Computed values

Within DFT-r2SCAN, the (010) surface of Hf2ZrIrAu2Al3 in Amm2 (11.6 Å film) is found to have a density of electronic states g(E) within roughly 0.2 eV on either side of the Fermi level of 0.463 states/eV per atom.